Computed values

## C₁₀H₃Cl₆NO (P2₁)
r²SCAN + spin-orbit coupling results
valence-band spin splitting: 0.00 meV
spin-splitting energy ΔE (CB): 0.00 meV

## Ag₂BaF₈Zr (P2/m)
r²SCAN + spin-orbit coupling results
valence-band spin splitting: 0.00 meV
spin-splitting coefficient αVB: 0.00 eV Å
spin-splitting energy ΔE (CB): 0.00 meV
CB spin-splitting coefficient α: 0.00 eV Å

## BLi₃O₇SiSn (P2₁/m)
r²SCAN + spin-orbit coupling results
valence-band spin splitting: 0.00 meV
spin-splitting coefficient αVB: 0.00 eV Å
spin-splitting energy ΔE (CB): 0.00 meV
CB spin-splitting coefficient α: 0.00 eV Å

## Ca₃MoN₄ (Pmn2₁)
r²SCAN + spin-orbit coupling results
valence-band spin splitting: 4 meV
spin-splitting energy ΔE (CB): 0.00 meV

## CsRbVS3 (C2/m)
r²SCAN + spin-orbit coupling results
valence-band spin splitting: 0.00 meV
spin-splitting coefficient αVB: 0.00 eV Å
spin-splitting energy ΔE (CB): 0.00 meV
CB spin-splitting coefficient α: 0.00 eV Å

## AgHfInS₄ (Imma)
r²SCAN + spin-orbit coupling results
valence-band spin splitting: 0.00 meV
spin-splitting coefficient αVB: 0.00 eV Å
spin-splitting energy ΔE (CB): 0.00 meV
CB spin-splitting coefficient α: 0.00 eV Å

## BeGeK₂Se₄ (I-4)
r²SCAN + spin-orbit coupling results
valence-band spin splitting: 13 meV
spin-splitting coefficient αVB: 0.25 eV Å
spin-splitting energy ΔE (CB): 38 meV

## HfK₄O₄ (P-1)
r²SCAN + spin-orbit coupling results
valence-band spin splitting: 0.00 meV
spin-splitting coefficient αVB: 0.00 eV Å
spin-splitting energy ΔE (CB): 0.00 meV
CB spin-splitting coefficient α: 0.00 eV Å

## I₂K₂ORb₂ (I4/mmm)
r²SCAN + spin-orbit coupling results
valence-band spin splitting: 0.00 meV
spin-splitting coefficient αVB: 0.00 eV Å
spin-splitting energy ΔE (CB): 0.00 meV
CB spin-splitting coefficient α: 0.00 eV Å

## HgK₂Se (Fm-3m)
r²SCAN + spin-orbit coupling results
valence-band spin splitting: 0.00 meV
spin-splitting coefficient αVB: 0.00 eV Å
spin-splitting energy ΔE (CB): 0.00 meV
CB spin-splitting coefficient α: 0.00 eV Å

## C14H12BrClOS (P1)
r²SCAN + spin-orbit coupling results
valence-band spin splitting: 0.00 meV
spin-splitting energy ΔE (CB): 0.00 meV

## C₁₃H₁₈N₂O₄ (Cc)
r²SCAN + spin-orbit coupling results
valence-band spin splitting: 0.00 meV
spin-splitting energy ΔE (CB): 0.00 meV

## BiI₄Li (P2/m)
r²SCAN + spin-orbit coupling results
valence-band spin splitting: 0.00 meV
spin-splitting coefficient αVB: 0.00 eV Å
spin-splitting energy ΔE (CB): 0.00 meV
CB spin-splitting coefficient α: 0.00 eV Å

## BaIn₂La₂Se₇ (Pbam)
r²SCAN + spin-orbit coupling results
valence-band spin splitting: 0.00 meV
spin-splitting coefficient αVB: 0.00 eV Å
spin-splitting energy ΔE (CB): 0.00 meV
CB spin-splitting coefficient α: 0.00 eV Å

## (H₃O)NO₃·2H₂O (P2₁2₁2₁)
r²SCAN + spin-orbit coupling results
valence-band spin splitting: 0.00 meV
spin-splitting energy ΔE (CB): 0.00 meV

## AgScSnTe₃ (P2₁/m)
r²SCAN + spin-orbit coupling results
valence-band spin splitting: 0.00 meV
spin-splitting coefficient αVB: 0.00 eV Å
spin-splitting energy ΔE (CB): 0.00 meV
CB spin-splitting coefficient α: 0.00 eV Å

## Br₃FPb₂ (C2/m)
r²SCAN + spin-orbit coupling results
valence-band spin splitting: 0.00 meV
spin-splitting coefficient αVB: 0.00 eV Å
spin-splitting energy ΔE (CB): 0.00 meV
CB spin-splitting coefficient α: 0.00 eV Å

## Br₃ClI₄Rb₈ (R-3m)
r²SCAN + spin-orbit coupling results
valence-band spin splitting: 0.00 meV
spin-splitting coefficient αVB: 0.00 eV Å
spin-splitting energy ΔE (CB): 0.00 meV
CB spin-splitting coefficient α: 0.00 eV Å

## Br₆MgNaSc (P-31c)
r²SCAN + spin-orbit coupling results
valence-band spin splitting: 0.00 meV
spin-splitting coefficient αVB: 0.00 eV Å
spin-splitting energy ΔE (CB): 0.00 meV
CB spin-splitting coefficient α: 0.00 eV Å

## ZrSe2IBr (P-1)
r²SCAN + spin-orbit coupling results
valence-band spin splitting: 0.00 meV
spin-splitting coefficient αVB: 0.00 eV Å
spin-splitting energy ΔE (CB): 0.00 meV
CB spin-splitting coefficient α: 0.00 eV Å

## CeRb₂S₆Sc₂ (C2/m)
r²SCAN + spin-orbit coupling results
valence-band spin splitting: 0.00 meV
spin-splitting coefficient αVB: 0.00 eV Å
spin-splitting energy ΔE (CB): 0.00 meV
CB spin-splitting coefficient α: 0.00 eV Å

## BiRh(SeO3)3 (P212121)
r²SCAN + spin-orbit coupling results
valence-band spin splitting: 21 meV
spin-splitting coefficient αVB: 0.15 eV Å
spin-splitting energy ΔE (CB): 150 meV
CB spin-splitting coefficient α: 0.69 eV Å

## BeSnN2 (I-42d)
r²SCAN + spin-orbit coupling results
valence-band spin splitting: 0.00 meV
spin-splitting energy ΔE (CB): 0.00 meV

## Cs₄H₈K₃Rb (R-3m)
r²SCAN + spin-orbit coupling results
valence-band spin splitting: 0.00 meV
spin-splitting coefficient αVB: 0.00 eV Å
spin-splitting energy ΔE (CB): 0.00 meV
CB spin-splitting coefficient α: 0.00 eV Å

## C₃Na₂O₉Pb₂ (Amm2)
r²SCAN + spin-orbit coupling results
valence-band spin splitting: 0.00 meV
spin-splitting coefficient αVB: 0.10 eV Å
spin-splitting energy ΔE (CB): 91 meV
CB spin-splitting coefficient α: 0.58 eV Å

## CdCl₅CsRb₂ (I4/mcm)
r²SCAN + spin-orbit coupling results
valence-band spin splitting: 0.00 meV
spin-splitting coefficient αVB: 0.00 eV Å
spin-splitting energy ΔE (CB): 0.00 meV
CB spin-splitting coefficient α: 0.00 eV Å

## BiO₃Pd (P2₁/m)
r²SCAN + spin-orbit coupling results
valence-band spin splitting: 0.00 meV
spin-splitting coefficient αVB: 0.00 eV Å
spin-splitting energy ΔE (CB): 0.00 meV
CB spin-splitting coefficient α: 0.00 eV Å

## CeCl₄Cs₂F₂ (C2/m)
r²SCAN + spin-orbit coupling results
valence-band spin splitting: 0.00 meV
spin-splitting coefficient αVB: 0.00 eV Å
spin-splitting energy ΔE (CB): 0.00 meV
CB spin-splitting coefficient α: 0.00 eV Å

## delta-GeS₂
r²SCAN + spin-orbit coupling results
valence-band spin splitting: 0.00 meV
spin-splitting coefficient αVB: 0.00 eV Å
spin-splitting energy ΔE (CB): 0.00 meV
CB spin-splitting coefficient α: 0.00 eV Å

## BaAg2GeS4 (I-42m)
r²SCAN + spin-orbit coupling results
valence-band spin splitting: 0.00 meV
spin-splitting energy ΔE (CB): 0.00 meV

## Ga₂SSe₂ (Cc)
r²SCAN + spin-orbit coupling results
valence-band spin splitting: 9 meV
spin-splitting coefficient αVB: 0.20 eV Å
spin-splitting energy ΔE (CB): 0.00 meV
CB spin-splitting coefficient α: 0.16 eV Å

## SnGeS3 (P21/c)
r²SCAN + spin-orbit coupling results
valence-band spin splitting: 0.00 meV
spin-splitting coefficient αVB: 0.00 eV Å
spin-splitting energy ΔE (CB): 0.00 meV
CB spin-splitting coefficient α: 0.00 eV Å